{"compound": "ScMoO4", "space_group": "Pbcn", "system": "at 600 K", "method": "r2SCAN+U", "κ_lat [W/(m·K)]": 3.6, "lattice thermal conductivity without isotope scattering [W/(m·K)]": 3.6, "κ_lat (grain size 100 nm) [W/(m·K)]": 3.1, "thermal diffusivity α (lattice only) [mm²/s]": 1.1, "volumetric heat capacity at constant volume [MJ/(m³ K)]": 3.32, "heat-capacity-weighted phonon–phonon linewidth in per cent of frequency": 5.1}